Task: estimate the r²SCAN on HSE06 geometries result for Ba on Hf's site next to interstitial Cu in monoclinic HfO2 (space group P21/c) (charge 0, spin 1/2, about C1 symmetry).
Answer: integrated spin density summed over all Ba sites 0.00 electrons, integrated spin density summed over all Cu sites 0.56 electrons, integrated spin density summed over all Hf sites -0.01 electrons and integrated spin density summed over all O sites 0.45 electrons

Task: estimate the HSE06 hybrid DFT result for C on Si's site next to C on Si's site in α-quartz SiO2 (space group P3221) (in its lowest form at each charge) (remark: the supercell may bias an open shell's anisotropy; not checked against measurements).
Answer: lowest diagonal component of the elastic dipole tensor in its principal axes, for charge state +1 and a Fermi level at the valence band edge (positive if it swells the crystal) -11.4 eV, intermediate principal component of the defect elastic dipole in charge state +1, Fermi energy at the valence-band maximum, positive for a defect that expands the host -3.7 eV and largest elastic dipole eigenvalue at charge +1, Fermi energy at the valence-band maximum (positive if the lattice expands) 0.3 eV

Q: What does r²SCAN on HSE06 geometries give for a complex of a Ca-on-Al substitution and a Ge-on-Al substitution in alpha-Al2O3 (charge +2, spin 1, about C1 symmetry, nucleus: O with 4 Al at 1.87 to 2.19 Å and 1 O at 2.14 Å, with the most spin)?
A: The eQV_zz/h at the ¹⁷O nucleus is -7.90 MHz and the Voronoi spin population of the atom is 0.475 electrons.

Q: What does r2SCAN meta-GGA give for Si on In's site next to interstitial O in bixbyite In2O3 (space group Ia-3) (charge -1, C1 symmetry, local vibrational mode: the 3rd highest of 6 found about its light atoms, mainly a stretch of O-Si) (remark: further local modes may be missing)?
A: The mode kinetic energy fraction on O at 1.65 Å from the defect's Si is 0.62, the proportion of the vibrational mode's kinetic energy localised on the silicon of the defect is 0.33, the mode kinetic energy fraction on O at 1.66 Å from the defect's Si is 0.02 and the displacement angle θ relative to ⟨110⟩ (defect Si) is 21 degrees.